compound & case & theory & remark & slope of the migration barrier with tensile biaxial strain in the (110) plane (minimum over orientations) [meV/%] & slope of the migration barrier with tensile biaxial strain in the (110) plane (maximum over orientations) [meV/%] & slope of the migration barrier with tensile strain under uniaxial stress along [100] (minimum over orientations) [meV/%] & slope of the migration barrier with tensile strain under uniaxial stress along [100] (maximum over orientations) [meV/%] \\
\hline
bcc Nb & migration of the carbon interstitial, path: the lowest for long-range travel & PBEsol & this method makes the host too soft in shear; an unconfirmed saddle; this method missed its lab check & -42 & 70 & -43 & 77 \\